Calculated properties

ωB97X-D3(BJ) run on gaseous HfCl4(SMe2)⁻, doublet, anion of: tetrachloro(dimethyl sulfide)hafnium finished: widest angle at hafnium between Hf–Cl and Hf–S bonds = 161 °